Compound  Symmetry  Theory  DD-r²SCANH Eg(min. direct) − Eg(fundamental) [eV]
LiTe2Y  #166  DD-r²SCANH with spin-orbit coupling  1.19
Na2CN2  I4/mmm  DD-r²SCANH  0.61
Ruddlesden-Popper Ba2O4Zr  #139  DD-r²SCANH with spin-orbit coupling  0.16
stannite Cu2SiTe4Zn  -  DD-r²SCANH with spin-orbit coupling  0.11
ordered Cs0.5K0.5AgTe  #164  DD-r²SCANH with spin-orbit coupling  0.00
LiZnPO4  Pna21  DD-r²SCANH with spin-orbit coupling  0.00
Bi4O11Ta2  #2  DD-r²SCANH with spin-orbit coupling  0.05
SrTa2O6  Pnma  DD-r²SCANH with spin-orbit coupling  0.00
ordered ZnGe0.5Si0.5As2  #82  DD-r²SCANH with spin-orbit coupling  0.11
Ga7Te10  #155  DD-r²SCANH with spin-orbit coupling  0.08
BaLa2O5Zn  #140  DD-r²SCANH with spin-orbit coupling  0.34
GaS6Y3  #36  DD-r²SCANH with spin-orbit coupling  0.03
BaN3W  #14  DD-r²SCANH with spin-orbit coupling  0.04
MgCdZn2S4  I-4  DD-r²SCANH with spin-orbit coupling  0.00
Cd5OS4  #119  DD-r²SCANH with spin-orbit coupling  0.00
O9S2U  #2  DD-r²SCANH with spin-orbit coupling  0.00